With r2SCAN+rVV10 shifted to the HSE06 gap, we obtain for RbCl4F (space group #15) an energy at which direct absorption first reaches 1 per micrometre of 3.88 eV, a calculated absorption threshold measured from the band-gap energy of 0.23 eV, an energy at which direct absorption first reaches 10 per micrometre of 4.43 eV, an α_direct at λ = 589 nm of 0.00 per μm and a η_max of an ideal 0.5 μm thick solar cell (direct transitions only) of 0.1 %.
With r2SCAN shifted to the HSE06 gap, we obtain for β′-molybdic oxide (space group #14) an energy at which direct absorption first reaches 1 per micrometre of 3.21 eV, a calculated absorption threshold measured from the band-gap energy of 0.37 eV, an energy at which direct absorption first reaches 10 per micrometre of 3.75 eV, an α_direct at λ = 589 nm of 0.00 per μm and a η_max of an ideal 0.5 μm thick solar cell (direct transitions only) of 2.9 %.
Calculations on Y[B(OH)4](SO4)·2H2O (space group #2) with r2SCAN+rVV10 shifted to the HSE06 gap yield an energy at which direct absorption first reaches 1 per micrometre of 8.09 eV, a calculated absorption threshold measured from the band-gap energy of 0.59 eV, an energy at which direct absorption first reaches 10 per micrometre of 8.43 eV, an α_direct at λ = 589 nm of 0.00 per μm and a η_max of an ideal 0.5 μm thick solar cell (direct transitions only) of 0.0 %.
With r2SCAN shifted to the HSE06 gap, we obtain for AuNdO3 (space group #57) (remark: 4f levels left out) an energy at which direct absorption first reaches 1 per micrometre of 3.67 eV, a calculated absorption threshold measured from the band-gap energy of 0.08 eV, an energy at which direct absorption first reaches 10 per micrometre of 4.13 eV, an α_direct at λ = 589 nm of 0.00 per μm and a η_max of an ideal 0.5 μm thick solar cell (direct transitions only) of 0.6 %.
With r2SCAN+U shifted to the HSE06 gap, we obtain for SrMg14CoO16 (space group Pmmm) an energy at which direct absorption first reaches 1 per micrometre of 5.65 eV, a calculated absorption threshold measured from the band-gap energy of 1.19 eV, an energy at which direct absorption first reaches 10 per micrometre of 5.72 eV, an α_direct at λ = 589 nm of 0.00 per μm and a η_max of an ideal 0.5 μm thick solar cell (direct transitions only) of 0.0 %.
With r2SCAN shifted to the HSE06 gap, we obtain for CsNH2 (space group #1) an energy at which direct absorption first reaches 1 per micrometre of 3.28 eV, a calculated absorption threshold measured from the band-gap energy of 0.18 eV, an energy at which direct absorption first reaches 10 per micrometre of 4.95 eV, an α_direct at λ = 589 nm of 0.00 per μm and a η_max of an ideal 0.5 μm thick solar cell (direct transitions only) of 2.1 %.
Calculations on CmBN2 (space group R-3c) with r2SCAN shifted to the HSE06 gap yield an energy at which direct absorption first reaches 1 per micrometre of 3.41 eV, a calculated absorption threshold measured from the band-gap energy of 0.01 eV, an energy at which direct absorption first reaches 10 per micrometre of 3.79 eV, an α_direct at λ = 589 nm of 0.00 per μm and a η_max of an ideal 0.5 μm thick solar cell (direct transitions only) of 1.6 %.
With r2SCAN shifted to the HSE06 gap, we obtain for Np2NaF7 (space group #12) an energy at which direct absorption first reaches 1 per micrometre of 3.36 eV, a calculated absorption threshold measured from the band-gap energy of 0.00 eV, an energy at which direct absorption first reaches 10 per micrometre of 4.94 eV, an α_direct at λ = 589 nm of 0.00 per μm and a η_max of an ideal 0.5 μm thick solar cell (direct transitions only) of 1.7 %.
Calculations on C8F8 (space group I41/a) with r2SCAN+rVV10 shifted to the HSE06 gap yield an energy at which direct absorption first reaches 1 per micrometre of 5.59 eV, a calculated absorption threshold measured from the band-gap energy of 0.04 eV, an energy at which direct absorption first reaches 10 per micrometre of 5.62 eV, an α_direct at λ = 589 nm of 0.00 per μm and a η_max of an ideal 0.5 μm thick solar cell (direct transitions only) of 0.0 %.
With r2SCAN+rVV10 shifted to the HSE06 gap, we obtain for CsPbPuI6 (space group P312) an energy at which direct absorption first reaches 1 per micrometre of 3.03 eV, a calculated absorption threshold measured from the band-gap energy of 0.20 eV, an energy at which direct absorption first reaches 10 per micrometre of 5.00 eV, an α_direct at λ = 589 nm of 0.00 per μm and a η_max of an ideal 0.5 μm thick solar cell (direct transitions only) of 1.8 %.
Calculations on Pb2BaBrF5 (space group #129) with r2SCAN shifted to the HSE06 gap yield an energy at which direct absorption first reaches 1 per micrometre of 4.63 eV, a calculated absorption threshold measured from the band-gap energy of 0.30 eV, an energy at which direct absorption first reaches 10 per micrometre of 4.99 eV, an α_direct at λ = 589 nm of 0.00 per μm and a η_max of an ideal 0.5 μm thick solar cell (direct transitions only) of 0.0 %.
With r2SCAN shifted to the HSE06 gap+SOC, we obtain for PbCs2GeO4 (space group #59) an energy at which direct absorption first reaches 1 per micrometre of 4.10 eV, a calculated absorption threshold measured from the band-gap energy of 0.32 eV, an energy at which direct absorption first reaches 10 per micrometre of 4.22 eV, an α_direct at λ = 589 nm of 0.00 per μm and a η_max of an ideal 0.5 μm thick solar cell (direct transitions only) of 0.0 %.
With r2SCAN shifted to the HSE06 gap, we obtain for Ho(CO3)(OH) (space group #19) (remark: 4f levels left out) an energy at which direct absorption first reaches 1 per micrometre of 7.54 eV, a calculated absorption threshold measured from the band-gap energy of 0.22 eV, an energy at which direct absorption first reaches 10 per micrometre of 7.92 eV, an α_direct at λ = 589 nm of 0.00 per μm and a η_max of an ideal 0.5 μm thick solar cell (direct transitions only) of 0.0 %.
Calculations on PbMnSe2O8 (space group #155) with r2SCAN+U shifted to the HSE06 gap yield an energy at which direct absorption first reaches 1 per micrometre of 4.89 eV, a calculated absorption threshold measured from the band-gap energy of 0.70 eV, an energy at which direct absorption first reaches 10 per micrometre of 5.67 eV, an α_direct at λ = 589 nm of 0.00 per μm and a η_max of an ideal 0.5 μm thick solar cell (direct transitions only) of 0.0 %.
Calculations on Pb3Zn3WO14P2 (space group #150) with r2SCAN shifted to the HSE06 gap yield an energy at which direct absorption first reaches 1 per micrometre of 4.57 eV, a calculated absorption threshold measured from the band-gap energy of 0.04 eV, an energy at which direct absorption first reaches 10 per micrometre of 4.79 eV, an α_direct at λ = 589 nm of 0.00 per μm and a η_max of an ideal 0.5 μm thick solar cell (direct transitions only) of 0.0 %.
Calculations on BaAg2Rb2Cl6 (space group #12) with r2SCAN+rVV10 shifted to the HSE06 gap yield an energy at which direct absorption first reaches 1 per micrometre of 4.77 eV, a calculated absorption threshold measured from the band-gap energy of 0.37 eV, an energy at which direct absorption first reaches 10 per micrometre of 5.58 eV, an α_direct at λ = 589 nm of 0.00 per μm and a η_max of an ideal 0.5 μm thick solar cell (direct transitions only) of 0.0 %.
With r2SCAN+rVV10 shifted to the HSE06 gap, we obtain for C22H23ClN2O3 (space group #1) an energy at which direct absorption first reaches 1 per micrometre of 4.17 eV, a calculated absorption threshold measured from the band-gap energy of 0.05 eV, an energy at which direct absorption first reaches 10 per micrometre of 5.13 eV, an α_direct at λ = 589 nm of 0.00 per μm and a η_max of an ideal 0.5 μm thick solar cell (direct transitions only) of 0.0 %.
Calculations on NpGe2F8 (space group #12) with r2SCAN+rVV10 shifted to the HSE06 gap yield an energy at which direct absorption first reaches 1 per micrometre of 3.46 eV, a calculated absorption threshold measured from the band-gap energy of 0.47 eV, an energy at which direct absorption first reaches 10 per micrometre of 4.96 eV, an α_direct at λ = 589 nm of 0.00 per μm and a η_max of an ideal 0.5 μm thick solar cell (direct transitions only) of 1.7 %.
With r2SCAN shifted to the HSE06 gap, we obtain for ZrAg2F6 (space group #14) an energy at which direct absorption first reaches 1 per micrometre of 5.29 eV, a calculated absorption threshold measured from the band-gap energy of 0.80 eV, an energy at which direct absorption first reaches 10 per micrometre of 6.54 eV, an α_direct at λ = 589 nm of 0.00 per μm and a η_max of an ideal 0.5 μm thick solar cell (direct transitions only) of 0.0 %.
Calculations on C12H9ClN4O3 (space group #9) with r2SCAN+rVV10 shifted to the HSE06 gap yield an energy at which direct absorption first reaches 1 per micrometre of 2.87 eV, a calculated absorption threshold measured from the band-gap energy of 0.00 eV, an energy at which direct absorption first reaches 10 per micrometre of 2.87 eV, an α_direct at λ = 589 nm of 0.00 per μm and a η_max of an ideal 0.5 μm thick solar cell (direct transitions only) of 5.6 %.
Calculations on Ba2PaO3N (space group Immm) with r2SCAN shifted to the HSE06 gap yield an energy at which direct absorption first reaches 1 per micrometre of 3.79 eV, a calculated absorption threshold measured from the band-gap energy of 0.85 eV, an energy at which direct absorption first reaches 10 per micrometre of 4.77 eV, an α_direct at λ = 589 nm of 0.00 per μm and a η_max of an ideal 0.5 μm thick solar cell (direct transitions only) of 0.3 %.
Calculations on ScAg3Cl6 (space group #148) with r2SCAN shifted to the HSE06 gap yield an energy at which direct absorption first reaches 1 per micrometre of 4.37 eV, a calculated absorption threshold measured from the band-gap energy of 0.08 eV, an energy at which direct absorption first reaches 10 per micrometre of 4.44 eV, an α_direct at λ = 589 nm of 0.00 per μm and a η_max of an ideal 0.5 μm thick solar cell (direct transitions only) of 0.0 %.
Calculations on NiC6N2H4Br2 (space group Pmc21) with r2SCAN+rVV10 shifted to the HSE06 gap yield an energy at which direct absorption first reaches 1 per micrometre of 3.19 eV, a calculated absorption threshold measured from the band-gap energy of 0.43 eV, an energy at which direct absorption first reaches 10 per micrometre of 3.74 eV, an α_direct at λ = 589 nm of 0.00 per μm and a η_max of an ideal 0.5 μm thick solar cell (direct transitions only) of 2.2 %.
Calculations on ZrPt2O6 (space group #162) with r2SCAN shifted to the HSE06 gap yield an energy at which direct absorption first reaches 1 per micrometre of 3.32 eV, a calculated absorption threshold measured from the band-gap energy of 0.19 eV, an energy at which direct absorption first reaches 10 per micrometre of 3.52 eV, an α_direct at λ = 589 nm of 0.00 per μm and a η_max of an ideal 0.5 μm thick solar cell (direct transitions only) of 2.0 %.